Q: What does r2SCAN give for gallium vanadate in I-4, No. 82?
A: The formation enthalpy is -2.29 eV per atom.

Task: estimate the r²SCAN+rVV10 result for Ca5MnSe6 in C2/m, No. 12.
Answer: formation enthalpy -2.07 eV per atom